Simulation summary

Ca4Mg[B4O6(OH)6](CO3)2 (C2/m) by r²SCAN+rVV10 → calculated minimum direct energy gap 5.60 eV